[r2SCAN meta-GGA] a-InGaZnO4 (low density, 5.53 g/cc), Ga atom (with a share of the trapped electrons; neighbours O at 1.86, 1.86 and 1.93 Å; nearest metal In at 2.65 Å; 1.8 Å from the defect) at an O vacancy (charge 0; the missing O was bonded to 2 In and 1 Ga; nearest metals Ga at 1.8 Å, In at 1.8 Å, In at 2.7 Å, Ga at 2.9 Å and Zn at 3.3 Å) (remark: such values missed their lab check; a learned potential made the glass): nuclear quadrupole coupling constant C_Q of ⁷¹Ga = 11.7 MHz, quadrupolar asymmetry = 0.53
[r2SCAN on r2SCAN+rVV10 geometries] non-crystalline SiO2, one CO2 molecule, at the bottleneck of one simulation cell, within a ring of 9 Si and 9 O, centered 2.19 Å from the nearest atom of the unperturbed glass, shortest contact C···O 2.53 Å (remark: not checked against measurements; a learned potential made the glass): Ea for permeation (highest transition state on the easiest route through the glass vs. the free gas) = 1.00 eV, ETS − E_min for diffusion (TS: highest point of the easiest path through the glass, min: lowest-energy site) = 1.27 eV